Simulation summary

crystal & symmetry & case & functional & remark & result \\
\hline
beta-Ga2O3 & C2/m, monoclinic & pair made of a carbon dopant on an oxygen site and a germanium dopant on a gallium site, defect charge +1, 3-fold O site (O–Ga 1.84–1.94 Å) and 4-fold Ga site (Ga–O 1.84–1.87 Å) & r²SCAN & such values missed their lab check, which had only other elements & initial-state chemical shift of the gallium 2p binding energy for one atom 2.4 Å from the centre of the defect, referenced to the perfect lattice 0.18 eV; initial-state chemical shift of the gallium 2p binding energy for one atom 2.6 Å from the centre of the defect, referenced to the perfect lattice 0.14 eV; Ga 2p core-electron binding energy shift ΔCEBE referenced to defect-free bulk (initial-state model, mean of 2 atoms at a distance of 3.1 Å from the defect centre) 0.78 eV; initial-state chemical shift of the gallium 2p binding energy for one atom 3.8 Å from the centre of the defect, referenced to the perfect lattice 0.82 eV; initial-state chemical shift of the gallium 2p binding energy for one atom 3.9 Å from the centre of the defect, referenced to the perfect lattice 0.39 eV \\
GaN & - & pair made of a fluorine dopant on a nitrogen site and a germanium dopant on a gallium site, defect charge of +1 & r²SCAN & such values missed their lab check, which had only other elements & initial-state chemical shift of the gallium 2p binding energy for one atom 2.3 Å from the centre of the defect, referenced to the perfect lattice 1.02 eV; initial-state Ga 2p ΔBE referenced to the defect-free host (1 atom, distance to defect center 2.4 Å, algebraic minimum over 2 nonequivalent sites at that distance) 0.98 eV; initial-state chemical shift of the gallium 2p binding energy, referenced to the perfect lattice, for the atom with the higher value of 2 distinct kinds lying 2.4 Å from the centre of the defect 1.04 eV; initial-state chemical shift of the gallium 2p binding energy for one atom 3.1 Å from the centre of the defect, referenced to the perfect lattice 0.48 eV; Ga 2p core-electron binding energy shift ΔCEBE referenced to defect-free bulk (initial-state model, mean of 3 atoms at a distance of 4.2 Å from the defect centre) 0.34 eV \\